Calculated properties

r²SCAN+rVV10 predicts that pseudomorphic Ir on Pd(110) (3 monolayers) (remark: the program warned about an electronic state; the slab's magnetism may be an artefact) has a work function of 4.80 eV, a shortest distance from the first layer to substrate Pd of 2.72 Å, a Bader charge per atom of the first layer of 0.01 e, a magnitude of the top layer's Hirshfeld spin moment per atom of 0.02 μB and a top layer's d-band centre relative to the Fermi level of -2.18 eV.
rev-vdW-DF2//r²SCAN+rVV10 predicts that initially bare Cu(111), after adsorbing 13.7 N per nm² (0.66 nm² cell) (remark: a rebuilt layer, which a real surface needn't reach; r2SCAN+rVV10 missed its lab check on level shifts) has a work function of 5.19 eV and a change in work function from the unmodified surface of 0.13 eV.
r²SCAN+rVV10 predicts that a coherent epitaxial Ti film on W(100) (1 atomic layer) (remark: the slab's magnetism may be an artefact) has a work function of 3.59 eV, a shortest distance from the first layer to substrate W of 2.69 Å, a Bader charge per atom of the first layer of 0.95 e, a magnitude of the top layer's Hirshfeld spin moment per atom of 0.16 μB and a top layer's d-band centre relative to the Fermi level of 0.90 eV.
rev-vdW-DF2 predicts that NbSi2(10-12)-Si surface carrying an atomic Br adlayer (periodic surface cell of 1.53 square nanometres) (remark: the surface itself rearranges; at best metastable in rev-vdW-DF2; may be far too high, as forms that rebuild the surface were set aside) has a work function (11.1 per nm²) of 5.16 eV, a mean Bader charge per adsorbate (11.1 per nm²) of -0.52 e, a work function (11.7 per nm²) of 5.25 eV and a mean Bader charge per adsorbate (11.7 per nm²) of -0.50 e.